Calculated properties

[r²SCAN+rVV10] wurtzite ZnO doped with Al (4.17% of cation sites), charge-compensated by cation vacancies (2.08% of cation sites), stress-free, one quasi-random Zn45Al2O48 cell, uniform polarization reversal through the layered hexagonal structure (remark: not checked against measurements): switching barrier = 94.5 meV per formula unit, energy of the reversed state relative to the start, with the dopants left in place = 0.4 meV per formula unit
[DFT-r2SCAN] CoSi (P213, #198), I at a vacancy trap on the Co sublattice, I next to 6 Co and 7 Si, one Si atom moved from its own site to a site of Co: shortest I-Co distance = 2.36 Å, shortest I-Si distance = 2.73 Å, distance of I from the nearest ideal Si site (a vacated one) = 0.14 Å